Task: estimate the LAK on r2SCAN geometries result for an O atom (bonded to 2 Ga and 1 Zn; 3.38 Å from the defect) at interstitial H (charge +1; as a hydroxyl; nearest metals Ga at 2.4 Å, Ga at 2.5 Å, Ga at 2.5 Å, Zn at 2.6 Å and Zn at 2.7 Å) in a-GaZnO (Ga:Zn = 1:1) (remark: such values missed their lab check; a learned potential made the glass).
Answer: ¹⁷O C_Q -4.74 MHz